AlSiW (Fdd2, No. 43) was studied in DFT-r2SCAN, where its bulk modulus K equals 205 GPa. Al₄Co₅Fe (R-3m, No. 166) was studied in DFT-r2SCAN, where its bulk modulus K equals 186 GPa. Within DFT-r2SCAN, MgGeSi (Cmcm) is found to have a bulk modulus K of 66 GPa. Within DFT-r2SCAN, Hf₂O₅Se₂Tb₂ (I4/mmm, No. 139) is found to have a bulk modulus K of 126 GPa. BiCuO₈W₂ (P-1, No. 2) was studied in r2SCAN+rVV10, where its bulk modulus K equals 94 GPa. NSc₃Si (Cmcm, No. 63) was studied in DFT-r2SCAN, where its bulk modulus K equals 115 GPa. Within r2SCAN+rVV10, BiPb₄Tl₃ (Pmna, No. 53) is found to have a bulk modulus K of 43 GPa. N₂PtTi₃ (P6₃/mmc, No. 194) was studied in DFT-r2SCAN, where its bulk modulus K equals 246 GPa. Within DFT-r2SCAN, HfN₂Zr (P6₃/mmc, No. 194) is found to have a bulk modulus K of 263 GPa. Within DFT-r2SCAN, Ag3SbS4 (Pmn21) is found to have a bulk modulus K of 51 GPa. BiNiO₄ (I4₁md, No. 109) was studied in r2SCAN+U, where its bulk modulus K equals 146 GPa. Ti2CuSi4 (Cmcm) was studied in DFT-r2SCAN, where its bulk modulus K equals 140 GPa. CuDySn₂ (P4/nmm, No. 129) was studied in DFT-r2SCAN, where its bulk modulus K equals 72 GPa. LiPt₂Ti (I4/mmm, No. 139) was studied in DFT-r2SCAN, where its bulk modulus K equals 179 GPa. Within DFT-r2SCAN, BeCdN₄Si₂ (I-4, No. 82) is found to have a bulk modulus K of 203 GPa. BiTe₃Y₄ (Pm-3m, No. 221) was studied in r2SCAN+rVV10, where its bulk modulus K equals 67 GPa. Within DFT-r2SCAN, CHfInNb (P6₃mc, No. 186) is found to have a bulk modulus K of 157 GPa. Within DFT-r2SCAN, Sr4Al6O12Se (I-43m) is found to have a bulk modulus K of 88 GPa. Li₅O₁₆Ti₈ (P1, No. 1) was studied in DFT-r2SCAN, where its bulk modulus K equals 166 GPa. Na2Mg5In3 (I4/mmm) was studied in r2SCAN+rVV10, where its bulk modulus K equals 30 GPa. Within DFT-r2SCAN, Ba₈GaIn₂ (C2/m, No. 12) is found to have a bulk modulus K of 15 GPa. Within r2SCAN+U, Ca₃Mo₂O₇ (Cc, No. 9) is found to have a bulk modulus K of 155 GPa. AlCdCuTe₃ (I-42d, No. 122) was studied in r2SCAN+rVV10, where its bulk modulus K equals 53 GPa. MgAl7 (Fm-3m) was studied in DFT-r2SCAN, where its bulk modulus K equals 84 GPa. Within r2SCAN+rVV10, GaHf₂N (P6₃/mmc, No. 194) is found to have a bulk modulus K of 176 GPa. Bi₂La₄Sn (I-42d, No. 122) was studied in r2SCAN+rVV10, where its bulk modulus K equals 52 GPa. Within DFT-r2SCAN, TmMn2O6 (P-31m) is found to have a bulk modulus K of 183 GPa. Within r2SCAN+rVV10, AgCuSnTe₃ (P2₁/m, No. 11) is found to have a bulk modulus K of 41 GPa. Within r2SCAN+rVV10, Bi₄In₄K₃ (C2/m, No. 12) is found to have a bulk modulus K of 24 GPa. Within DFT-r2SCAN, LuO₃Rh (Pnma, No. 62) is found to have a bulk modulus K of 211 GPa. calcite-type gallium borate was studied in DFT-r2SCAN, where its bulk modulus K equals 215 GPa. CuGdO₂ (R-3m, No. 166) was studied in r2SCAN+U, where its bulk modulus K equals 121 GPa.